First-principles data

crystal & system & theory & remark & shortest Zr-N bond distance [Å] & distance from Zr to its farthest bonded N neighbor [Å] & shortest Zr-C bond distance [Å] & distance from Zr to its farthest bonded C neighbor [Å] & min. Zr-N bond length (to surface) [Å] & d_max(Zr–N) to the surface [Å] \\
\hline
clean AlN(10-10) & Zr atom (in C9H17N2Zr; bonded to 2 N and 5 C, and to 2 N and Al of the surface) of reacted ZrCp(NMe2)3 (split into C9H17N2Zr (on Al and N) and C2H6N (on Al)), surface concentration Γ = 0.59 nm⁻² & r2SCAN+rVV10 & other products may be lower & 2.35 & 2.36 & 2.50 & 2.59 & 2.28 & 2.30 \\